Task: estimate the r²SCAN+rVV10 result for the reaction Si-O + CH3OH → Si-OCH3 + H-O of one molecule with one Si-O bond in non-crystalline SiO₂ with 1 mol of OH per 6 mol of Si (simulation cell Si₃₆O₇₅H₆) (TS for attack on Si with 4 O ligands, at one bond of length 1.63 Å selected for a low transition state, leaving O attached to 2 Si at 136° relative to the bond) (remark: the glass is a bond-switching model).
Answer: atoms-in-molecules (AIM) charge on the Si undergoing attack 3.27 e, Bader charge q(O) of the leaving atom -1.54 e, Bader charge of the oxygen from the molecule -1.34 e and net atomic charge of the transferred H from Bader analysis 0.66 e

Task: estimate the r²SCAN+rVV10 result for the reaction Si-O + HCl → Si-Cl + H-O of one molecule with one Si-O bond in low-density amorphous SiO₂ (reactant complex, one 1.64 Å Si–O bond chosen for a low-energy product, attacked Si bonded to 4 O, leaving O bonded to 2 Si at 134° to the reacting bond) (remark: the glass is a bond-switching model).
Answer: atoms-in-molecules (AIM) charge on the Si undergoing attack 3.27 e, Bader charge q(O) of the leaving atom -1.63 e, Bader charge of the chlorine from the molecule -0.32 e and net atomic charge of the transferred H from Bader analysis 0.32 e

Q: What does r²SCAN+rVV10 give for the reaction Si-O + HBr → Si-Br + H-O of one molecule with one Si-O bond in non-crystalline silicon oxycarbide containing 9 atom % C but no H (simulation cell Si₄₂C₁₀O₆₄) (at a representative 1.67 Å bond without the molecule present, the attacked Si binds 3 O and 1 C and the leaving O binds 2 Si at 131° to the bond) (remark: the glass is a bond-switching model)?
A: The atoms-in-molecules (AIM) charge on the Si undergoing attack is 3.09 e and the Bader charge q(O) of the leaving atom is -1.62 e.

Task: estimate the r²SCAN+rVV10 result for the reaction Si-H + HBr → Si-Br + H2 of one molecule with one Si-H bond in silicon-rich hydrogenated amorphous silicon nitride (SiN:H) with 13% H (modelled as Si52N56H16) (at one 1.48 Å bond picked for a low transition state, with the attacked Si bonded to 1 H and 3 N, and the leaving H to 1 Si, at the transition state) (remark: the glass is a bond-switching model).
Answer: atoms-in-molecules (AIM) charge on the Si undergoing attack 2.99 e, Bader charge q(H) of the leaving atom -0.16 e, Bader charge of the bromine from the molecule -0.62 e and net atomic charge of the transferred H from Bader analysis 0.04 e